| crystal | symmetry | system | functional | remark | result |
|---|---|---|---|---|---|
| D019 Ti3Al | - | Mo substituting for Ti, 1 out of 18 | HSE06 | doubtful: it includes the strain energy of another functional's geometry | substitution energy 0.15 eV |
| rhombohedral Ca1 Cd2 O6 Te1 | R3, No. 146 | - | PBEsol | - | D_calc 6.164 g/cm^3; average nearest-neighbor distance 2.035 angstrom; a-axis length 5.597 angstrom; c 14.55 angstrom; average distance between Cd and its 3 nearest neighbours 2.220 angstrom |
| In1 La3 Ru1 | - | slab model of the (10-10) surface, thickness: approx. 13 Å, indexing: ordered cell, substitution: Y for outermost La | r2SCAN | - | E_vac − EF 3.13 eV |
| monoclinic S1 Se5 Sn5 | C2/m, No. 12 | - | PBEsol | - | cell volume per atom 26.1 Å³/atom |
| Ti4Co | I4/m | Fe substituting for Co, 1 in 5 | r2SCAN | - | substitution energy 0.33 eV |
| monoclinic Cu1 Hg1 O2(010) | C2/m, No. 12 | 4.5 Å thick film | PBEsol | - | average nearest-neighbor distance 1.906 angstrom; distance between the top and bottom atomic planes of the slab 2.822 angstrom; minimum distance between any two atoms 1.866 angstrom |
| PdAuAl4 | P4/mmm | (101) surface, 3.4 Å film | optB88-vdW | - | calculated E_gap 0.00 eV |
| monoclinic Pb3 S2 Te3 Zn2 | Cm, No. 8 | - | r2SCAN | - | calculated min. direct gap 1.177 eV |